Computed values

formula; space group; case; functional; remark; result; measured
V₅Ge₃; P6₃/mcm, hexagonal; [1-100] axis strained uniaxially by -2%; r2SCAN; doubtful; "DOS near EF (about ±0.4 eV) 0.691 states/eV per atom; near-EF spin polarization 11.73 %; max. atomic spin moment ms 1.080 Bohr magnetons; E_strained − E_unstrained 4.358 meV atom⁻¹; stress along the uniaxial loading direction (positive for tension) -4.929 GPa"; -
Sn₂MnTe₄; R-3m, rhombohedral; at the lattice parameters of Ge₂MnTe₄; PBEsol+DMFT; -; "maximum long-time d-shell magnetic moment in the paramagnetic phase 3.793 Bohr magnetons; max. instantaneous d moment 3.907 Bohr magnetons"; -
gahnite (ZnAl₂O₄); -; -; MS-B86bl; doubtful: it includes the strain energy of another functional's geometry; formation enthalpy -2.5 eV atom⁻¹; formation enthalpy -2071.1 kJ/mol (cubic, 298 K)
Hf₃Sn; Pm-3m, cubic; -; PBEsol; -; cell volume per atom 21 Å3/atom; -
V₅MnOs₄; P4/mmm, tetragonal; -; HSE06; -; calculated E_gap 0.0 eV; -
Ga₄Al₃P₄As₃; Imm2, orthorhombic; -; r2SCAN; -; formation enthalpy -0.6 eV atom⁻¹; -
C₁₄H₁₆N₂Se₆; P-1, triclinic; 4 GPa; r²SCAN+D3(BJ); -; cell volume per atom 10 Å3/atom; -
W₂V₂SSe₇; P3m1, trigonal; -; SOGGA; -; total magnetic moment per atom 0.1 μB per atom; -
hexagonal Mn3Sn; P63/mmc; -; PBEsol; -; "polycrystalline transverse sound velocity 2.965 km s⁻¹; Debye temperature from elastic wave velocities 417.0 K"; -
SrRuTeO6; P312; -2.25% biaxial strain in the (0001) plane, other dimensions held; HSE06; -; "mean nearest-neighbour distance 1.983 Å; distance from oxygen to the closest atom in its first coordination shell 1.912 Å; longest O–neighbour distance in the first coordination sphere 1.965 Å"; -
HfTa₂Co₃Zn₆; Cmm2, orthorhombic; -; r2SCAN; -; cell volume per atom 14 Å3/atom; -
Mo5Cu; C2/m; -; r2SCAN; -; "density 9.871 g/cm^3; mean nearest-neighbour distance 2.592 Å; length of lattice vector a 9.131 Å; cell parameter along the b axis 2.592 Å; unit cell dimension c 8.807 Å; lattice angle β of the conventional cell 118.7 deg"; -